Simulation summary

Experiment gives MnPS3 (C2/m) an optical gap of 3.0 eV (monoclinic). Within HSE, manganese phosphorus trisulfide (MnPS3) (C2/m) is found to have a calculated minimum direct band gap of 3.00 eV.
Within r2SCAN+rVV10, CsNdCdTe3 (Cmcm) is found to have a formation energy per atom of -1.3 eV/atom.